First-principles data

According to ωB97M-V without VV10//ωB97X-D3(BJ), gaseous IrCl(OH) (name: chloro(hydroxo)iridium) has a net dipole moment of 1.86 D.

According to DD-PBE0 on HSE06 geometries, Os on Si's site in α-quartz SiO2 (P3221) (charge +1, spin 1/2, about C2 symmetry, nucleus: Si with 4 O at 1.59 to 1.67 Å, 3.15 Å from the atom with the most spin, mean of 2 alike) (remark: the isotropic part lacks core polarization) has an isotropic HFCC of ²⁹Si of -10.8 MHz and a ²⁹Si anisotropic HFCC A_aniso (A∥ = A_iso + 2A_aniso) of -1.47 MHz.

According to ωB97M-V//ωB97X-D3(BJ), gaseous CoF(NH2) (name: amidofluorocobalt) has a GS spin multiplicity of 4.

According to transition-state theory on optB88-vdW//r2SCAN+rVV10, the reaction Mo(PhEt)2 → Mo(PhEt)* + PhEt* (Mo(PhEt)2 = bis(ethylbenzene)molybdenum) at a full inhibitor layer of ethanol (bound by EtOH → C2H5O* + ½ H2; 6.7 per nm²) on clean TiN(100) surface (in-plane cell area 1.78 nm², pressure of the gas 10 Pa) (remark: not checked against measurements; a structure isn't fully relaxed; a surface atom is drawn up, over an unknown barrier; from a constrained structure, not a true saddle; its electronic state is in doubt; with estimated vibrations) has a log10 of the forward rate constant from the adsorbed state (s⁻¹) at 250 °C of -66.1.

According to r²SCAN, mode I cleavage on (311) in MgO (Fm3̄m, cubic) (fracture surfaces ending in O and Mg layers respectively, originally 0.63 Å apart) (remark: may depend on the slab's thickness) has a largest local moment μ_max in the unrelaxed, widely separated halves of 0.71 μB.

At the r2SCAN+rVV10//rev-vdW-DF2 level, the CHCHC/Ir(111) adsorption system (remark: the same calculation in rev-vdW-DF2 missed its lab check) shows an E_form using CH₄ gas and H₂ gas as references of 3.10 eV.

At the DD-PBE0 level, N on O's site in amorphous In-Ga-Zn oxide (In:Ga:Zn = 3:1:2) (at an O site originally bonded to In at 2.10 Å, In at 2.18 Å, In at 2.21 Å, In at 2.27 Å, Fermi level at the conduction band minimum, against ½N2 and ½O2) (remark: a learned potential made the glass; not checked against measurements, and a related check on crystals missed; one site in one model) shows a defect formation energy E^f[X^q] for q = -1 of 3.72 eV.

According to ωB97M-V/SMD//B3LYP-D4, HF-induced splitting of Ge(SiH₃)₂(OH)-SiH₃ (SiGe model cluster) at its Ge–Si bond under aqueous conditions (3 extra explicit H2O, [etchant] = 1 M, direct route, no adduct) (remark: this method missed its lab check) has a relative Gibbs energy of the pre-reactive complex (25 °C, separated reactants as zero) of 18.2 kJ/mol, a ΔG(TS) vs. isolated reactants at 25 °C (Ge–F formation, Ge–Si scission, 2 H transfers) of 157.8 kJ/mol and a Gibbs energy ΔG of the post-reactive complex relative to the reactants at infinite separation (25 °C) of -8.8 kJ/mol.

According to HSE06 at r2SCAN's lattice, a nitrogen-on-gallium antisite in wurtzite GaN (charge +2, Cs symmetry, local vibrational mode: the 2nd highest of 7) has a harmonic frequency of 975 cm-1.

At the transition-state theory on ωB97M-V//r2SCAN+rVV10 level, the reaction C3H9OSi* + H* → C3H10OSi at a full inhibitor layer of methoxytrimethylsilane (bound by SiMe3(OMe) + H* → SiC3H9* + CH4O; 2.5 per nm²) on amorphous HfO₂ surface bearing 6.7 OH groups per nm² (1.19 nm² periodic slab model) (remark: r2SCAN+rVV10 missed its lab check on layers' densities and losses; one patch of a glass that a learned potential made) shows a common logarithm of the net per-site reaction rate in s⁻¹ at 150 °C, competition from other reactions ignored of -8.8, a common logarithm of the net per-site reaction rate in s⁻¹ at 250 °C, competition from other reactions ignored of -3.6, a common logarithm of the net per-site reaction rate in s⁻¹ at 350 °C, competition from other reactions ignored of -0.2 and a common logarithm of the net per-site reaction rate in s⁻¹ at 450 °C, competition from other reactions ignored of 2.3.

According to HSE06 on r2SCAN geometries, a Zn atom (bonded to 4 O; 2.13 Å from the defect) at interstitial H (charge -1; as a hydroxyl; nearest metals Zn at 2.1 Å, Ga at 2.3 Å, Ga at 2.5 Å, In at 2.9 Å and In at 3.2 Å) in amorphous InGaZnO₄ cooled from the melt at 270 K/ps (remark: such values missed their lab check; a learned potential made the glass; metals trap two of the electrons, and in HSE06 such forms are almost never as stable as charge +1; includes a lasting rearrangement of the glass) has a C_Q(⁶⁷Zn) of 26.5 MHz.

According to r2SCAN+rVV10, individual Pb atom on a free-standing 1H-WS₂ membrane with a single-atom W vacancy (relaxed adsorption geometry) has a Pb Bader charge of 1.03 e, a Pb magnetic moment (Hirshfeld) of 0.02 μB, a N↑ − N↓ of 2 μB and a shortest lead–sulfur distance of 2.59 angstrom.